First-principles data

rev-vdW-DF2 gives H atom adsorbed on Ru(0001) at an O precoverage of 7.9 nm⁻² (1.02 nm² cell) a net QTAIM charge on the adsorbate of -0.19 e, a ΔΦ_ads of 0.01 eV and a highest adsorbate normal-mode frequency (harmonic approximation) of 1226 1/cm.
rev-vdW-DF2 gives additional H adatom on Mo(110) already carrying 8.0 H atoms/nm² (1.12 nm² cell) a net QTAIM charge on the adsorbate of -0.43 e, a ΔΦ_ads of 0.01 eV and a highest adsorbate normal-mode frequency (harmonic approximation) of 1243 1/cm.
r2SCAN+rVV10 gives FNO/α-cristobalite SiO₂(101), single-silanol density 4.9 nm⁻² (coverage 0.61 per nm², intact) a net atoms-in-molecules (Bader) charge on the adsorbate of -0.01 e and a vacuum level shift upon adsorption of -0.23 eV.